We ran HSE06 on fluorine replacing oxygen in Pt₃MgO₆ in #65 (crystallographic position 4j, x/a = 0, y/b = 0.15, z/c = 0.5) and found that its E(1−/1+) - E_VBM is 0.42 eV and its E_CBM - E(1−/1+) is 0.91 eV.
When vanadium on the tellurium site in V₂BaTeO₈ in #14 is calculated with r2SCAN with HSE06 band edges, the E(0/1+) - E_VBM is 1.75 eV, the donor ionization energy (0/1+) is 2.13 eV, the acceptor ionization energy (1−/0) is 2.47 eV and the E_CBM - E(1−/0) is 1.41 eV.
When a barium interstitial in perovskite SnBaO₃ (growth conditions giving the lowest defect formation energy) is calculated with r2SCAN with HSE06 band edges (remark: further charges may be stable), the ΔEf(q = +2) with the Fermi energy at the VBM is 3.29 eV, the ΔEf(q = +1) with the Fermi energy at the VBM is 5.76 eV and the ΔEf(q = 0) with the Fermi energy at the VBM is 8.27 eV.
When Pt₃MgCa₂ in #166 is calculated with r²SCAN, the daylight transmittance of a 10 nm film is 40 %.